With PBEsol on HSE06 geometries, we obtain for Co on Al's site in wurtzite AlN [P63mc] (charge -1, spin 3/2, about C3v symmetry, nucleus: Al with 4 N at 1.86 to 1.90 Å, 3.07 Å from the atom with the most spin, mean of 3 alike) a quadrupole coupling eQVzz/h of ²⁷Al of -2.70 MHz and a net spin on the atom (in its Voronoi cell) of 0.007 electrons.